First-principles data

Task: estimate the transition-state theory on rev-vdW-DF2//r2SCAN+rVV10 result for the reaction HfCl4 → HfCl3* + Cl* at a full inhibitor layer of 2,2,6,6-tetramethyl-3,5-heptanedione (enol) (bound by Hthd + OH* → C11H19O2* + H2O; 1.7 per nm²), less one molecule per cell, on a-HfO<sub>2</sub> slab with 6.7 surface OH per nm² (1.19 nm² periodic slab, gas held at 10 Pa) (remark: not checked against measurements; one patch of a glass that a learned potential made; with estimated vibrations).
Answer: log10 of the rate constant of the reaction from the adsorbed state in s⁻¹ (250 °C) 8.6

Q: What does transition-state theory on optB88-vdW//r2SCAN+rVV10 give for the reaction [C2H3O2]* + HfCp2Cl2 → Cl* + [C2H3O2]Hf(C5H5)2Cl (HfCp2Cl2 = dichlorobis(cyclopentadienyl)hafnium) at a full inhibitor layer of acetic acid (bound by AcOH + OH* → C2H3O2* + H2O; 3.4 per nm²), less one molecule per cell, on a-SiO<sub>2</sub> slab with 4.1 surface OH per nm² (1.45 nm² periodic slab, gas held at 10 Pa) (remark: not checked against measurements; one patch of a glass that a learned potential made; the slab has a lower form; with estimated vibrations)?
A: The log10 of the rate constant of the reaction from the adsorbed state in s⁻¹ (250 °C) is -10.7.

Task: estimate the transition-state theory on HSE06-D3(BJ)//r2SCAN+rVV10 result for the reaction butanal → C4H7O* + H* (as an enolate) on a-Al<sub>2</sub>O<sub>3</sub> slab with 7.2 surface OH per nm² (1.11 nm² periodic slab, gas held at 10 Pa) (remark: r2SCAN+rVV10 missed its lab check on sticking probabilities; includes a surface proton's move; one patch of a glass that a learned potential made; the slab has a lower form; with estimated vibrations).
Answer: log10 of the rate constant of the reaction from the adsorbed state in s⁻¹ (250 °C) 2.3

Q: What does transition-state theory on optB88-vdW//r2SCAN+rVV10 give for the reaction N-H* + HfCp2Me2 → N-Hf(C5H5)2Me* + CH4 (HfCp2Me2 = bis(cyclopentadienyl)dimethylhafnium) at a full inhibitor layer of acetylacetone (enol) (bound by Hacac + NH2* → C5H7O2* + NH3; 3.4 per nm²) on amorphous Si3N4 with 4.3 NH2 and 4.3 NH per nm² (1.16 nm² cell, gas at 10 Pa) (remark: not checked against measurements; from a constrained structure, not a true saddle; its edge-sharing tetrahedra may be unusually reactive; one patch of a glass that a learned potential made; the slab has a lower form; with estimated vibrations)?
A: The log10 of the rate constant of the reaction from the adsorbed state in s⁻¹ (250 °C) is -66.9.

Q: What does transition-state theory on rev-vdW-DF2//r2SCAN+rVV10 give for the reaction HfCp2Me2 → Hf(C5H5)2Me* + Me* (HfCp2Me2 = bis(cyclopentadienyl)dimethylhafnium) at a full inhibitor layer of acetylacetone (enol) (bound by Hacac → C5H7O2* + ½ H2; 2.7 per nm²) on pristine W(110) (1.48 nm² periodic slab, gas held at 10 Pa) (remark: not checked against measurements; from a constrained structure, not a true saddle; the inhibitors move aside, over an unknown barrier; with estimated vibrations)?
A: The log10 of the rate constant of the reaction from the adsorbed state in s⁻¹ (250 °C) is -12.6.